Computed values

Crystal  Space group  Case  Functional  Remark  Spring constant for stretching between copper and the closest oxygen atom [eV/Å²]  Radial Cu–O force constant kr (2nd closest neighbouring O atom) [eV/Å²]  Cu–O stretching force constant for the 3rd nearest O atom [eV/Å²]  Bond-stretching force constant k between Cu and its 4th closest O atom [eV/Å²]  Bond-stretching force constant k between Cu and its 5th closest O atom [eV/Å²]  Bond-stretching force constant k between Cu and its 6th closest O atom [eV/Å²]
monoclinic hafnium oxide  P2_1/c  Cu(i) defect, net charge +1 e  hybrid DFT (HSE06)  rough, as an atom is too loosely held to be harmonic  8.9  7.4  5.2  -0.2  -0.2  0.3